Computed values

Task: estimate the hybrid DFT (HSE06) result for HAlS2 (R3m).
Answer: volume 17.0 Å³ per atom